Calculated properties

Compound; Case; Method; Remark; 8th-to-top-layer segregation energy (negative if favourable) [eV]; Segregation energy from the eighth atomic layer to the second atomic layer (a fourfold site next to two anions) (negative if favourable) [eV]; Segregation energy from the eighth atomic layer to the second atomic layer (a threefold site next to one anion) (negative if favourable) [eV]; Segregation energy from layer 8 to layer 4, negative if favorable [eV]; E_seg(8→6) (negative = favourable) [eV]
clean GaAs(001)-c(4×4)β, strained by −3.0% in its plane; neutral P atom on As's site, 1.20 nm² simulation cell; rev-vdW-DF2//r2SCAN+rVV10; r2SCAN+rVV10 missed its lab check; 0.47; 0.12; 0.30; -0.08; 0.01